First-principles data

Compound	Space group	Case	Functional	Calculated direct gap Eg,dir [eV]
B3N2As	R32	-2.25% biaxial strain in the (0001) plane, other dimensions held	hybrid DFT (HSE06)	2.384